| formula | case | method | remark | Arrhenius activation energy for reaction from the adsorbed state (250 °C) [eV] | log10(k/s⁻¹) from the adsorbed state at 250 °C | log10 of the backward rate constant (s⁻¹) at 250 °C | log10 of the reaction probability per surface collision at 250 °C |
|---|---|---|---|---|---|---|---|
| a-HfO$_2$ with an OH site density of 6.7 sites/nm² | reaction O-H* + Hf(MeCp)2Me2 → O-Hf(MeCp)2Me* + CH4 (Hf(MeCp)2Me2 = dimethylbis(methylcyclopentadienyl)hafnium) at a full inhibitor layer of acetylacetone (enol) (bound by Hacac + OH* → C5H7O2* + H2O; 3.3 per nm²), less one molecule per cell,, 10 Pa gas pressure, 1.19 nm² cell | transition-state theory on ωB97M-V//r2SCAN+rVV10 | not checked against measurements; a surface atom is drawn up, over an unknown barrier; an unconfirmed saddle; one patch of a glass that a learned potential made; with estimated vibrations | 1.99 | -7.9 | -11.6 | -19.5 |